Task: estimate the r2SCAN result for a Ga atom (neighbours O at 1.78, 1.81 and 1.90 Å; nearest metal Zn at 2.77 Å; 1.73 Å from the defect) with the most spin in its sphere at an O vacancy (charge +1; the missing O was bonded to 2 Ga and 1 Zn; nearest metals Ga at 1.7 Å, Ga at 1.8 Å, Zn at 2.0 Å, In at 3.7 Å and Zn at 3.8 Å) in amorphous InGaZnO4 (remark: not checked against measurements; a learned potential made the glass; this method's Ga and In couplings were 30 to 70% too small in two measured radicals; the isotropic part lacks core polarization; this form is never the stable one in HSE06).
Answer: isotropic component of the ⁶⁹Ga hyperfine coupling tensor 1085 MHz, ⁶⁹Ga principal hyperfine coupling (smallest in magnitude) 1032 MHz, principal ⁶⁹Ga hyperfine coupling constant of intermediate magnitude 1034 MHz and ⁶⁹Ga hyperfine coupling A_zz (largest-magnitude principal value) 1189 MHz

Q: What does HSE06 on r²SCAN geometries give for a Ga atom (neighbours O at 1.92, 1.96, 1.97, 2.09, 2.14 and 2.17 Å; nearest metal Ga at 3.08 Å; 4.97 Å from the defect) at interstitial H (charge 0; as a hydroxyl; nearest metals Ga at 2.4 Å, Ga at 2.6 Å, Ga at 2.6 Å, Ga at 3.2 Å and Ga at 3.2 Å) in am-Ga2O3 (remark: not checked against measurements; a learned potential made the glass; this method's Ga and In couplings were 30 to 70% too small in two measured radicals; the isotropic part lacks core polarization; this form is never the stable one in HSE06)?
A: The isotropic component of the ⁶⁹Ga hyperfine coupling tensor is 224 MHz, the ⁶⁹Ga principal hyperfine coupling (smallest in magnitude) is 219 MHz, the principal ⁶⁹Ga hyperfine coupling constant of intermediate magnitude is 220 MHz and the ⁶⁹Ga hyperfine coupling A_zz (largest-magnitude principal value) is 233 MHz.